DFT results

* hydroxylated (1-102) surface of α-Al2O3 at OH coverages of 4.1 nm⁻² (terminal) and 4.1 nm⁻² (bridging), band of the O-H stretch of hydrogen-bonded OH bonded to three Al (the 3rd highest in wavenumber of 3 such; one mode per cell) at the reacting site after the step O-H* + SiMe3(NMe2) → O-SiMe3* + HNMe2, 1.2 nm² cell: r2SCAN+rVV10 (remark: such values missed their lab check in r2SCAN+rVV10; the product may have lower forms) harmonic wavenumber 2812 cm-1, harmonic wavenumber with D in place of H 2055 cm-1
* single substitutional Mg impurity in the surface plane of Ru(10-11): rev-vdW-DF2 (remark: this method missed its lab check on pure metals) substitution energy (Mg taken from solid Mg, Ru returned to solid Ru) -1.15 eV, segregation energy (from the like site 4.4 Å deep, negative if this site is favored) -1.77 eV
* CaF2 (111) surface, ligand transfer F* + HCl → Cl* + HF, which hands Cl to a top Ca atom (originally bonded to 7 F), 1.52 nm² cell: rev-vdW-DF2//r2SCAN+rVV10 (remark: not checked against measurements) energy of the most strongly bound state found (relative to the separated reactants) -0.75 eV, reaction energy (from the most strongly bound state found to the separated products) 0.64 eV
* Ruddlesden-Popper Sr5Hf4O13, stress-free, space group Cmc21, the ideal Ruddlesden-Popper cell's axes a ≤ b: r2SCAN+rVV10 lattice constant a 4.079 Å, lattice constant b 4.079 Å, lattice constant c 37.119 Å, volume per formula unit 308.76 Å³
* HZO (Pc, monoclinic), vacancy–H complex (Va_{O}–H_{i}), on the O site with 1 Hf + 2 Zr neighbours at a mean 2.11 Å, net spin 0 μB at charge +1 and 1 μB at charge 0: HSE06 (remark: one charge is never the lowest (negative U); from an extrapolated curve; such barriers missed their lab check, and real ones can be far lower) classical capture barrier from the configuration-coordinate curves (electron capture at charge +1) 0.01 eV, Marcus capture barrier (electron capture at charge +1) 0.02 eV
* beta-Ga2O3 (C2/m), Se on O's site, charge +1, spin 1/2, on the O site with 3 Ga at a mean 1.91 Å, about C1 symmetry, nucleus: Se with 3 Ga at 2.32 to 2.51 Å and 1 O at 2.56 Å, part of the defect and with the most spin: DD-PBE0 on HSE06 geometries (remark: this charge is never the stable one; the isotropic part lacks core polarization) isotropic ⁷⁷Se hyperfine coupling a 278 MHz, axial ⁷⁷Se hyperfine coupling b (A∥ = a + 2b) 319 MHz
* a-In-Sn-Zn-O (In:Sn:Zn = 4:1:1) containing an H_i defect, 150-atom sample no. 2, Fermi level at the conduction band minimum, against ½H2: r2SCAN (remark: a learned potential made the glass; not checked against measurements) formation energy at the most stable site (charge +1) -1.66 eV, formation energy at the most stable site (charge -1, counting only the hydride at -1) 1.12 eV
* single interstitial Au atom in a-SiO2, charge +3, Fermi level at mid-gap, mean over cells' lowest sites: PBEsol on r2SCAN geometries (remark: not checked against measurements; a learned potential made the glass; charge or spin leaves the guest in some cells; an electronic state is unsure) solution energy (against bulk Au) 10.80 eV, solution energy (against a free Au atom) 7.06 eV
* COOH/Rh(211) with 1.7 acac nm⁻² preadsorbed, 1.78 nm² cell, acac: acetylacetonate: RPBE//rev-vdW-DF2 (remark: the same calculation in rev-vdW-DF2 missed its lab check on clean surfaces) formation energy (against H2O(g), CH4(g) and H2(g)) 1.50 eV
* reaction 3 Mo((CH3)3CN)2(N(CH3)2)2(g) + 5 SiCl4(g) → Mo3Si(s) + 6 CH3C(CH2)CH3(g) + 6 CH3NCH2(g) + 4 SiCl2(g) + 3 N2(g) + 12 HCl(g): ωB97M-V with measured sublimation enthalpies and rev-vdW-DF2's formation energy of the solid (remark: this method missed its lab check) reaction enthalpy at 298 K 19.06 eV
* NbH3Cl2 + H2 → NbH4Cl + HCl (gas-phase protonolysis): collision-limit rate theory on ωB97M-V//ωB97X-D3(BJ) (remark: this method missed its lab check on rates; no saddle was found, and the real rate may be far lower) log10 of an upper bound on the reaction probability per collision (100 °C, high-pressure limit) -26.1, log10 of an upper bound on the reaction probability per collision (200 °C, high-pressure limit) -20.4, log10 of an upper bound on the reaction probability per collision (300 °C, high-pressure limit) -16.6, log10 of an upper bound on the reaction probability per collision (400 °C, high-pressure limit) -14.0
* rock-salt CaO with 4 Be for Ca in 16 formula units, one quasi-random cell, stress-free, space group P1, pseudocubic axes a ≤ b ≤ c: r2SCAN+rVV10 (remark: not checked against measurements; includes local shifts around the defects) mean polar displacement of Ca along a 0.015 Å, mean polar displacement of Ca along b 0.058 Å, mean polar displacement of Ca along c 0.037 Å, ionic polarization from formal charges 15.4 μC/cm²
* a-InGaZnO4 obtained at a quenching rate of 270 K ps⁻¹, O atom (bonded to 1 In and 2 Ga; 2.46 Å from the defect) at an O vacancy with one H 3.6 Å away (charge -1; as H on metal; the missing O was bonded to 2 In and 1 Ga; the metals nearest to the vacant site are Zn at 1.5 Å, In at 1.9 Å, Zn at 2.1 Å, Zn at 2.6 Å and Ga at 3.0 Å): HSE06 on r2SCAN geometries (remark: such values missed their lab check; a learned potential made the glass; metals trap two of the electrons, and in HSE06 such forms are almost never as stable as charge +1; includes a lasting rearrangement of the glass) quadrupole coupling C_Q of ¹⁷O 4.83 MHz
* MgZnO2 (Pmc21) with Cl on 1.56% of the O sites (6.6×10²⁰ cm⁻³), ordered alloy, periodic array of neutral dopants, site beside 2 Mg and 2 Zn, at the undoped r2SCAN lattice, site symmetry m, no spin-orbit coupling: LAK on r2SCAN geometries (remark: not checked against measurements; another form is close in energy, and other methods may prefer it) number of free electrons per dopant 1
* post-reactive complex for AlH(CH3)2 + SiF4 → AlH(CH3)F + SiF3CH3 (ligand exchange, gas phase), singlet: ωB97X-D3(BJ) Si-C distance (bond that the reaction forms) 1.82 Å, Si-C Mayer bond order (bond that the reaction forms) 1.21
* bare monoclinic WO3(001), etch step F2(g) → F (on 1 O) + F (on 1 W) (F2 breaking its F-F bond), 1.08 nm² cell: rev-vdW-DF2//r2SCAN+rVV10 (remark: not checked against measurements) adsorption energy before reaction (negative if bound) -0.21 eV, reaction energy (from the separated reactants to the product) -1.32 eV
* amorphous In-Ga oxide (In:Ga = 3:1), O atom (bonded to 2 In and 1 Ga; 2.73 Å from the defect) at an O vacancy (charge +2; the missing O was bonded to 2 In and 1 Ga; nearest metals Ga at 2.3 Å, In at 2.5 Å, In at 2.5 Å, Ga at 2.6 Å and In at 2.9 Å): r2SCAN (remark: not checked against measurements; a learned potential made the glass; without the cell's charged background, about 0.2 eV higher per unit of positive charge; with the core hole its sign may differ) initial-state O 1s binding-energy shift (relative to its element's mean in the defect-free film) 0.44 eV, initial-state O 1s binding-energy shift (relative to the same atom without the defect) 0.34 eV
* F_O defect in a-Ga-Zn-O (Ga/Zn = 1/2), at an O site originally bonded to Ga at 1.86 Å, Ga at 1.87 Å, Zn at 2.00 Å: HISS (remark: a learned potential made the glass; not checked against measurements; one site in one model) Fermi level, counted upwards from the conduction band minimum, at which the ion takes two electrons and parts into a neutral O vacancy and a distant ion (charge +1) -0.17 eV
* a-GaZnO (Ga:Zn = 1:1), O atom (bonded to 1 Ga and 2 Zn; to 1 Ga and 3 Zn without the defect; 3.24 Å from the defect) at an O vacancy (charge +2; the missing O was bonded to 2 Ga and 1 Zn; nearest metals Zn at 2.5 Å, Ga at 2.9 Å, Ga at 2.9 Å, Zn at 2.9 Å and Ga at 3.1 Å): LAK on r2SCAN geometries (remark: such values missed their lab check; a learned potential made the glass; includes a lasting rearrangement of the glass) quadrupole coupling C_Q of ¹⁷O 4.37 MHz
* Hf0.25Zr0.75O2:Al (Pca2₁, 6.25% cation-site substitution, 1.56% of O sites vacant for charge balance), stress-free, one quasi-random Zr23Hf7Al2O63 cell, uniform polarization reversal through the tetragonal structure: HSE06 on r2SCAN+rVV10 geometries (remark: not checked against measurements) switching barrier 35.0 meV per formula unit
* cubic yttria (Ia-3, cubic), F–vacancy complex (F_{O}–Va_{Y}), charge -1, spin 1/2, on the Y site with 6 O at a mean 2.28 Å, about C1 symmetry, nucleus: Y with 6 O at 2.21 to 2.37 Å, 2.28 Å from the atom with the most spin: DD-PBE0 on HSE06 geometries (remark: this charge is never the stable one) net spin on the atom (in its Voronoi cell) -0.008 electrons
* fully strained Al0.25Ga0.75N on (0001) GaN, interstitial H (charge -1; 4.8 Å into the Al0.25Ga0.75N from the interface at the Ga face (0001) of GaN; nearest its centre are H at 0.0 Å, Al at 1.8 Å and Ga at 1.8 Å) in a stack: PBEsol on HSE06 geometries (remark: atoms' shifts narrowly missed their lab check; one small model of the interface; the alloy is an ordered stand-in) initial-state Al 2p binding-energy shift caused by the defect (one atom 1.8 Å from the defect's centre) -0.51 eV, initial-state Ga 2p binding-energy shift caused by the defect (mean over 2 atoms 1.8 Å from the defect's centre) -0.66 eV, initial-state N 1s binding-energy shift caused by the defect (mean over 2 atoms 2.3 Å from the defect's centre, the lower in value of 2 sorts there) -0.71 eV, initial-state N 1s binding-energy shift caused by the defect (mean over 3 atoms 2.3 Å from the defect's centre, the higher in value of 2 sorts there) -0.48 eV, initial-state N 1s binding-energy shift caused by the defect (one atom 2.4 Å from the defect's centre) -0.71 eV, initial-state Ga 2p binding-energy shift caused by the defect (mean over 2 atoms 2.6 Å from the defect's centre) -0.32 eV
* alpha-quartz silicon dioxide, oxygen divacancy (Va_{O}–Va_{O}), net spin 1 μB at charge +1 and 0 μB at charge 0, in a metastable form at charge 0: HSE06 + one-dimensional multiphonon theory (remark: one charge is never the lowest (negative U); other routes probably dominate; depends on where the coupling is taken; such values missed their lab check badly, and real capture can be far faster) direct multiphonon capture cross-section at 300 K (electron capture at charge +1) 2.6e-19 cm², direct multiphonon capture cross-section at 150 K (electron capture at charge +1) 2.2e-19 cm², direct multiphonon capture cross-section at 450 K (electron capture at charge +1) 4.4e-19 cm², direct multiphonon capture coefficient at 300 K (electron capture at charge +1) 4.3e-12 cm³/s, activation energy of the capture cross-section near 300 K (electron capture at charge +1) 0.02 eV
* wurtzite AlN alloyed with Ca and Ti at 16.7% and 16.7% of the cation sites, respectively, (0001) film at -3% biaxial strain, one quasi-random Al32Ca8Ti8N48 cell, uniform polarization reversal through the layered hexagonal structure: r2SCAN+rVV10 mean travel of the anions relative to the cations 1.292 Å, effective charge of an anion over its travel -2.92 e